Task: estimate the r²SCAN result for the (101) face of ZnAu3 (R2).
Answer: surface formation energy 1.0 J m-2

Q: What does r2SCAN+rVV10 give for Pt2Rh (012) (space group Immm, no. 71)?
A: The surface formation energy is 2.4 J m-2.

Q: What does r²SCAN give for GaCoLa (100) (space group C2/m, no. 12)?
A: The surface formation energy is 0.8 J m-2.

Task: estimate the r²SCAN result for Cs8N21OH (011) (space group Pmm2, no. 25).
Answer: surface formation energy 0.2 J m-2

Q: What does r²SCAN give for Rh3Mg2Sc (10-13) (space group P-3m1, no. 164)?
A: The surface formation energy is 1.9 J m-2.

Q: What does r2SCAN+rVV10 give for the (0001) surface of HgSb2O6 (space group P-31m) (remark: may be polar)?
A: The surface formation energy is 1.5 J m-2.

Q: What does r²SCAN give for Ta4Hf3Ba8O24 (221) (space group Cmmm, no. 65)?
A: The surface formation energy is 1.3 J m-2.

Q: What does r2SCAN+U give for Sc2MnO4 (111) (space group Fd-3m, no. 227)?
A: The surface formation energy is 1.6 J m-2.

Task: estimate the r2SCAN+rVV10 result for Bi4Sc5Te (310) (space group I4/m, no. 87).
Answer: surface formation energy 0.6 J m-2

Q: What does r2SCAN+rVV10 give for the (0001) surface of TlPa3O8 (space group R-3m)?
A: The surface formation energy is 0.2 J m-2.

Q: What does r2SCAN+rVV10 give for Pt2CsTe3 (001) (space group Pmmn, no. 59)?
A: The surface formation energy is 0.3 J m-2.

Task: estimate the r2SCAN+rVV10 result for Ca2CsCl5 (01-1) (space group P-1, no. 2).
Answer: surface formation energy 0.2 J m-2